Computed values

## cubic germanium(II) sulfide (Fm-3m, cubic)
DFT-r2SCAN results
ΔHf: -0.2 eV per atom
expt.: GeS (Pnma): formation enthalpy -17 kcal/mol, or -0.369 eV/atom (298 K)

## GeSnO3 (Pm-3m)
MACE-MPA-0 (machine-learned potential) results
ΔHf: -1.1 eV per atom

## Hf3WSi2 (C2)
DFT-PBE results
ΔHf: -0.6 eV per atom

## barium hafnium tungsten sulfide BaHf2W2S6 (P4/mmm, tetragonal)
PET-OMAD-S (machine-learned potential) results
ΔHf: -1.1 eV per atom

## Na2CdF2Cl2 (P4/mmm, tetragonal)
DFT-r2SCAN results
remark: doubtful: it includes the strain energy of another functional's geometry
ΔHf: -2.1 eV per atom

## tin platinum sulfide SnPtS4 (P-3m1, trigonal)
r2SCAN+rVV10 results
ΔHf: -0.5 eV per atom

## Ca4PSbO (Amm2, orthorhombic), Amm2 order with 67% unlike pairs
RPBE results
remark: doubtful: it includes the strain energy of another functional's geometry
ΔHf: -1.5 eV per atom

## Pt3Ni3GeSi2 (I-4m2)
PET-OMat-S (machine-learned potential) results
ΔHf: -0.5 eV per atom

## W2SSe3 (P-3m1, trigonal)
vdW-DF-C09 results
remark: doubtful: it includes the strain energy of another functional's geometry
ΔHf: -0.7 eV per atom

## SnPI (Cm, monoclinic)
PBE+D3 results
remark: doubtful: it includes the strain energy of another functional's geometry
ΔHf: -0.1 eV per atom

## cobalt nickel cadmium nitride Co3Ni3Cd2N2 (P-4m2, tetragonal)
PET-OMat-S (machine-learned potential) results
ΔHf: 0.0 eV per atom

## cobalt vanadium oxide CoVO4 (Cmmm, orthorhombic)
DFT-PBE results
ΔHf: -1.7 eV per atom

## Zn6SeSTe4 (C222, orthorhombic)
DFT-PBE results
ΔHf: -0.5 eV per atom

## Sn3TeSe5 (P31m)
DFT-PBEsol results
ΔHf: -0.3 eV per atom

## Sc4C2Ge (R3m, rhombohedral)
r2SCAN+rVV10 results
remark: doubtful: it includes the strain energy of another functional's geometry
ΔHf: -0.3 eV per atom

## tin tungsten oxide SnWO5 (I4mm, tetragonal)
DFT-PBEsol results
ΔHf: -1.7 eV per atom

## cadmium magnesium selenide CdMgSe2 (P-6m2, hexagonal)
PET-OMAD-S (machine-learned potential) results
remark: doubtful: it includes the strain energy of another functional's geometry
ΔHf: -0.6 eV per atom

## SbAl2PAs2 (Cm, monoclinic)
PBE+D4 results
remark: doubtful: it includes the strain energy of another functional's geometry
ΔHf: -0.1 eV per atom

## Cu4AlGa3O8 (P-3m1)
DFT-PBEsol results
ΔHf: -1.6 eV per atom

## K3ClI2 (P-3m1)
LAK results
remark: doubtful: it includes the strain energy of another functional's geometry
ΔHf: -2.0 eV per atom

## barium calcium hafnium oxide BaCaHf2O6 (P4/mmm, tetragonal)
vdW-DF-cx results
remark: doubtful: it includes the strain energy of another functional's geometry
ΔHf: -3.6 eV per atom

## Mg2ZrTiO6 (P4/mmm)
SevenNet-0 (machine-learned potential) results
ΔHf: -2.5 eV per atom

## ZrSi3O8 (C2)
WC results
remark: doubtful: it includes the strain energy of another functional's geometry
ΔHf: -2.9 eV per atom

## lead hafnium oxide (I4/m, tetragonal)
DFT-PBE results
remark: doubtful: it includes the strain energy of another functional's geometry
ΔHf: -2.5 eV per atom

## AsBiSe2Te (R3m, rhombohedral)
PBE+D3(BJ) results
ΔHf: -0.2 eV per atom

## Si5GeSb8 (Pm, monoclinic)
DFT-PBEsol results
ΔHf: 0.4 eV per atom

## CsBiF4 (R-3m)
SevenNet-l3i5 (machine-learned potential) results
ΔHf: -2.6 eV per atom

## sodium silver chromium oxide Na3AgCr2O6 (P6322, hexagonal)
PBE+U results
ΔHf: -1.5 eV per atom

## lead cadmium selenide PbCdSe2 (R-3m, rhombohedral)
SevenNet-0 (machine-learned potential) results
ΔHf: -0.5 eV per atom

## zirconium tungsten silicide ZrWSi2 (P-6m2, hexagonal)
DFT (LDA) results
ΔHf: -0.3 eV per atom

## lead tin bismuth oxide Pb4Sn2Bi2O13 (Imm2, orthorhombic)
DFT-PBE results
ΔHf: -1.3 eV per atom

## zirconium hafnium molybdenum silicide ZrHfMo2Si4 (Pmm2, orthorhombic)
optB88-vdW results
ΔHf: -0.2 eV per atom